Computed values

When CdHgTe2 in R3m is calculated with r²SCAN+rVV10 shifted to the HSE06 gap, the long-wavelength refractive index is 3.15, the clamped-ion dielectric permittivity ε(∞) is 9.95, the 589 nm refractive index is 3.30, the long-wavelength Δn is 0.075, the birefringence Δn at 589 nm is 0.084 and the threshold energy for direct absorption of 1 per micrometer is 0.63 eV. We ran r2SCAN on Cu4ScY2Si4 in Immm and found that its occupation n_4d per Y atom is 2.4, its occupied Y 4d band center relative to the Fermi level is -2.93 eV, its occupation n_3d per Sc atom is 1.9, its occupied Sc 3d band center relative to the Fermi level is -1.92 eV, its occupation n_3d per Cu atom is 9.7 and its occupied Cu 3d band center relative to the Fermi level is -3.55 eV. When Rh2SbAs in P2_1/m is calculated with r2SCAN, the volume per atom is 17.2 Å³/atom. We ran r²SCAN+U on PuTl2O2F4 in C2/m and found that its net magnetization is 0.22 Bohr magnetons per atom. We ran r2SCAN on Mo2VNb in Pmma and found that its imaginary dielectric function ε_2 (interband only) at 3 eV is 22 and its imaginary dielectric function ε_2 (interband only) at 5 eV is 17. When Al14ZnAg in Amm2 is calculated with r2SCAN, the V_zz(Ag) is -1.52 ×10²¹ V/m², the (V_xx − V_yy)/V_zz at the Ag site is 0.64, the V_zz(Zn) is -1.22 ×10²¹ V/m², the (V_xx − V_yy)/V_zz at the Zn site is 0.90, the size of the Zn NMR quadrupolar coupling C_Q is 3.60 MHz and the Zn NQR frequency ν_NQR (highest line) is 0.969 MHz. We ran r2SCAN on Sn3La5S in P6_3/mcm and found that its occupation n_5p per Sn atom is 3.0, its occupied Sn 5p band center relative to the Fermi level is -1.50 eV, its occupation n_3p per S atom is 4.5 and its occupied S 3p band center relative to the Fermi level is -4.33 eV. We ran r2SCAN on Y-124 (Ba2YCu4O8) in Cmmm and found that its CIE L* is 57, its colour parameter a* is 4, its colour coordinate b* is 6 and its C* (CIELAB color) is 7. When Hf4C2Te in R-3m is calculated with r2SCAN, the occupied Te 5p band center relative to the Fermi level is -4.40 eV. When CaYCuS3 in Pnma is calculated with r2SCAN, the V_zz(Cu) is 1.56 ×10²¹ V/m², the (V_xx − V_yy)/V_zz at the Cu site is 0.18, the size of the Cu NMR quadrupolar coupling C_Q is 8.29 MHz and the Cu NQR frequency ν_NQR (highest line) is 4.17 MHz. We ran r²SCAN+SOC on V3UCsO11 in P2_1/c and found that its r2SCAN+SOC band gap is 2.09 eV. When chromium tetraphosphide (CrP4) in C2/m is calculated with r2SCAN (remark: metallic, and in good metals electrons carry most of the heat), the K/G is 1.28, the longitudinal wave speed c_L is 7.55 km/s, the S-wave velocity V_S is 4.67 km/s, the average elastic wave velocity v_m is 5.15 km/s, the Debye temperature T_D is 606 K and the lower limit of lattice thermal conductivity is 1.5 W m-1 K-1.